{"formula": "ZrNi6Al", "sg": "P4/mmm", "xc": "GGA-PBEsol", "softest optical mode frequency at q = 0 (negative if unstable) [1/cm]": 143.4, "phonon contribution to the basal-plane electrical resistivity at 300 K [uOhm cm]": 17.56, "phonon resistivity ρph parallel to c at T = 300 K [uOhm cm]": 21.01, "total EPC strength λ": 0.105, "electron mean free path λ (300 K) [nm]": 14.24}
{"formula": "GaRhBa", "sg": "P4/nmm", "case": "with the lattice vectors of SrRhGa", "xc": "MACE-MPA-0 (machine-learned potential)", "softest optical mode frequency at q = 0 (negative if unstable) [1/cm]": 67.18}
{"formula": "MnAu5", "sg": "P-62m", "case": "+6.75% shear strain between [0001] and [1-100]", "xc": "PET-OMat-S (machine-learned potential)", "softest optical mode frequency at q = 0 (negative if unstable) [1/cm]": 43.24}
{"formula": "PbAl4", "sg": "I4/m", "xc": "DFT-LDA", "softest optical mode frequency at q = 0 (negative if unstable) [1/cm]": 91.28}
{"formula": "H3BOF4", "sg": "P-1", "case": "at 1.5 GPa", "xc": "PET-OMAD-S+D3(BJ) (machine-learned potential)", "softest optical mode frequency at q = 0 (negative if unstable) [1/cm]": 76.37}
{"formula": "MgPb2Sn2Te5", "sg": "Imm2", "xc": "GGA-PBEsol", "softest optical mode frequency at q = 0 (negative if unstable) [1/cm]": 32.29}
{"formula": "PtCo2Ti", "sg": "P4/mmm", "case": "biaxial ε∥ = -2.25%, (001) plane", "xc": "r²SCAN", "remark": "doubtful", "softest optical mode frequency at q = 0 (negative if unstable) [1/cm]": 152.5}
{"formula": "KHBrI", "sg": "Pm", "xc": "GGA-PBEsol", "softest optical mode frequency at q = 0 (negative if unstable) [1/cm]": 36.37, "average high-frequency dielectric constant": 2.849, "mean long-wavelength refractive index": 1.688}
{"formula": "In2S", "sg": "Cmcm", "case": "biaxial ε∥ = -1.5%, (001) plane", "xc": "HSE", "softest optical mode frequency at q = 0 (negative if unstable) [1/cm]": -43.79}
{"formula": "MoRu3Al2", "sg": "P4/mmm", "xc": "AM05", "softest optical mode frequency at q = 0 (negative if unstable) [1/cm]": 125.9}
{"formula": "Ca6S5Se", "sg": "C2/m", "case": "-3% [100] uniaxial strain", "xc": "r²SCAN", "softest optical mode frequency at q = 0 (negative if unstable) [1/cm]": 128.7, "average high-frequency dielectric constant": 4.712, "mean long-wavelength refractive index": 2.171}
{"formula": "InGaN2", "sg": "R-3m", "xc": "GGA-PBEsol", "softest optical mode frequency at q = 0 (negative if unstable) [1/cm]": 128.5}
{"formula": "SnLi2SSe2", "sg": "Imm2", "xc": "r²SCAN", "softest optical mode frequency at q = 0 (negative if unstable) [1/cm]": 48.35}
{"formula": "ordered CdS0.5Se0.25Te0.25", "sg": "R3m", "case": "under uniaxial strain of +1.5% in the [1-100] direction, other dimensions fixed", "xc": "GGA-PBEsol", "softest optical mode frequency at q = 0 (negative if unstable) [1/cm]": 24.97}
{"formula": "InLaSe2", "sg": "P21", "xc": "PBE0", "softest optical mode frequency at q = 0 (negative if unstable) [1/cm]": 24.23}
{"formula": "Ga2Al2As3Bi", "sg": "Fmm2", "xc": "GGA-PBEsol", "softest optical mode frequency at q = 0 (negative if unstable) [1/cm]": 59.55, "isotropic average of the lattice thermal conductivity tensor at 300 K [W m-1 K-1]": 13.48, "average κL at 300 K (isotopically pure) [W m-1 K-1]": 13.57}
{"formula": "TaTl2AgO4", "sg": "Cm", "xc": "SevenNet-l3i5 (machine-learned potential)", "softest optical mode frequency at q = 0 (negative if unstable) [1/cm]": 30.18}
{"formula": "BaZn3O4", "sg": "Cmmm", "xc": "HSE12s", "softest optical mode frequency at q = 0 (negative if unstable) [1/cm]": -74.24}
{"formula": "ordered CdS0.4Se0.6", "sg": "R3m", "case": "biaxial ε∥ = -0.5%, (0001) plane", "xc": "r²SCAN", "softest optical mode frequency at q = 0 (negative if unstable) [1/cm]": 24.59}
{"formula": "KSeO2F", "sg": "P21/m", "case": "under uniaxial strain of +1.6% in the [100] direction, other dimensions fixed", "xc": "GGA-PBEsol", "softest optical mode frequency at q = 0 (negative if unstable) [1/cm]": 46.02}
{"formula": "SnSi3", "sg": "C2/m", "xc": "GGA-PBEsol", "softest optical mode frequency at q = 0 (negative if unstable) [1/cm]": 55.23, "isotropic average of the lattice thermal conductivity tensor at 300 K [W m-1 K-1]": 28.75, "average κL at 300 K (isotopically pure) [W m-1 K-1]": 30.76}
{"formula": "Al3PtBa", "sg": "I4mm", "xc": "r²SCAN", "softest optical mode frequency at q = 0 (negative if unstable) [1/cm]": 86.76}
{"formula": "ordered GaP0.25As0.25Sb0.5", "sg": "P-4m2", "xc": "DFT-LDA", "softest optical mode frequency at q = 0 (negative if unstable) [1/cm]": 46.88}
{"formula": "InCr2B2", "sg": "Cmmm", "case": "+1.5% [010] uniaxial strain", "xc": "SevenNet-l3i5 (machine-learned potential)", "softest optical mode frequency at q = 0 (negative if unstable) [1/cm]": 75.15}